Simulation summary

rev-vdW-DF2 run on Al7Ti3 (P-1, no. 2), substitutional indium impurity at the aluminum site (site 3 of 4), substituted fraction x = 1/21 finished: density of states N(E) averaged over approximately EF ± 0.4 eV = 0.471 states/eV per atom
r2SCAN+rVV10 run on TcLiF6 (Fm-3m, no. 225), neutral hydrogen at an interstitial site, 32-atom supercell, elemental reference states (remark: doubtful: a missing or small moment may come from starting with too little spin, or none) finished: formation energy E_f = 2.99 eV
vdW-DF2 run on Mg5Pd4In4 (I4/m), (110) surface, 8.6 Å film finished: calculated E_gap = 0.00 eV
MS1 run on In2CaSr2As4 (C2/m, no. 12) finished: calculated E_gap = 0.54 eV
r2SCAN+D3(BJ) run on Y2H2BrI3 (P3m1), neutral H vacancy (site 1 of 2), 32-atom cell, from the pure elements finished: formation energy E_f = 1.12 eV
DFT (PBEsol) run on Sn4Fe (101) surface (P4/mcc, no. 124), 6.4 Å thick layer finished: magnetic moment per atom = 0.16 μ_B/atom
DFT (r2SCAN) run on BaSi2 (barium disilicide) (P4332, no. 212), (001) face, 8.3 Å thick layer finished: mean NN distance = 2.662 Å, distance between the top and bottom atomic planes of the slab = 6.924 Å, shortest nearest-neighbor distance = 2.306 Å
DFT (PBEsol) run on In9Au16Pd2 (Cm, no. 8), intermediate pair (remark: doubtful: the cells may differ in a second way, such as a distortion that only some of them made, so their differences needn't come from the stated change) finished: pair interaction energy (negative = attractive) = -0.049 eV
HSE06+D3 run on HfZrTi2S8 (C2/m), sheet, 1 layer finished: cleavage energy Ecl = 0.25 J/m2
HISS+SOC run on CrLa2O6 (001) surface (C2/c, no. 15), 12.0 Å thick layer (remark: doubtful: it includes the strain energy of another functional's geometry) finished: surface energy = 0.70 J/m2
PET-OMat-S (machine-learned potential) run on Rb2NiH4 (I4/mmm) finished: E_form = -0.18 eV/atom
DFT (PBEsol) run on Cu2PtNi5Fe4 (I4/mmm, no. 139) finished: theoretical density = 10.32 g/cc, mean NN distance = 2.471 Å, lattice parameter along the a axis = 3.575 Å, unit-cell parameter c = 21.11 Å, average bond length from Ni to its 12 closest atoms = 2.505 Å, average bond length from Pt to its 12 closest atoms = 2.565 Å